Calculated properties

Sr2ZrTe4 (Pbam), (011) surface, ending in Te over Sr / r2SCAN+rVV10 / surface relaxation Δz of the outer Te atoms (relative to the slab center, outward positive): 0.19 Å
melilite-type Na₂LiBe₂F₇(100) slab, F termination above Na / r²SCAN / surface relaxation Δz of the outer F atoms (relative to the slab center, outward positive): -0.29 Å
Cu2ZrTe3 (C2/m), (010) surface, ending in Cu2ZrTe3 over Cu2ZrTe3 / r2SCAN+rVV10 / surface relaxation Δz of the outer Zr atoms (relative to the slab center, outward positive): -0.55 Å
ErAsTe(001) slab (Pnma), Er termination above Te / r²SCAN / surface relaxation Δz of the outer Er atoms (relative to the slab center, outward positive): -0.40 Å
TlGdTe₂(0001) slab (R3̄m), half a layer of Tl termination above Te / r2SCAN+rVV10 / surface relaxation Δz of the outer Tl atoms (relative to the slab center, outward positive): -0.38 Å
C15 LaIr₂(100) slab, half a layer of La termination above 2 Ir / r²SCAN / surface relaxation Δz of the outer La atoms (relative to the slab center, outward positive): -0.20 Å
Sr₂FeUO₆(001) slab (P2₁/c), half a layer of Sr₂O₂ termination above 2 O / r2SCAN+U / surface relaxation Δz of the outer Sr atoms (relative to the slab center, outward positive): -0.30 Å / surface relaxation Δz of the outer O atoms (relative to the slab center, outward positive): -0.08 Å
TiNiSi-type LaPdSn(001) slab, La termination above PdSn / r²SCAN / surface relaxation Δz of the outer La atoms (relative to the slab center, outward positive): -0.36 Å
cubic cesium silver antimony chloride(110) slab, half a layer of Cl termination above Cs₂AgSbCl₂ / r2SCAN+rVV10 / surface relaxation Δz of the outer Cl atoms (relative to the slab center, outward positive): 0.00 Å
ABW-type LiZnPO₄·H₂O(110) slab, H termination above O, half a layer of Li₂H₄, O, O, H and ZnPO₂ / r²SCAN / surface relaxation Δz of the outer H atoms (relative to the slab center, outward positive): -1.38 Å
SrMnO3 (Pm-3m), (211) surface, ending in half a plane of O over SrMnO / r2SCAN+U / surface relaxation Δz of the outer O atoms (relative to the slab center, outward positive): 0.40 Å
perovskite Mn₂CrSbO₆(101) slab, O termination above O, O and Mn₂CrSb / r2SCAN+U / surface relaxation Δz of the outer O atoms (relative to the slab center, outward positive): -0.23 Å
CdAl4Sb4S (R3m), (11-20) surface, ending in CdAl4Sb4S over CdAl4Sb4S / r2SCAN+rVV10 / surface relaxation Δz of the outer Cd atoms (relative to the slab center, outward positive): -0.69 Å / surface relaxation Δz of the outer Al atoms (relative to the slab center, outward positive): -0.50 Å / surface relaxation Δz of the outer Sb atoms (relative to the slab center, outward positive): 0.32 Å / surface relaxation Δz of the outer S atoms (relative to the slab center, outward positive): -0.23 Å
ZrTi₂C₂(101̄1) slab (R3̄m), half a layer of Zr termination above Ti / r²SCAN / surface relaxation Δz of the outer Zr atoms (relative to the slab center, outward positive): -0.13 Å
Ca₃GeN₃(0001) slab (R3̄), 3 Ca termination above GeN₃ / r²SCAN / surface relaxation Δz of the outer Ca atoms (relative to the slab center, outward positive): -0.19 Å
K₂CuP₄O₁₂(010) slab (Cc), 2 O termination above 2 P / r²SCAN / surface relaxation Δz of the outer O atoms (relative to the slab center, outward positive): 0.00 Å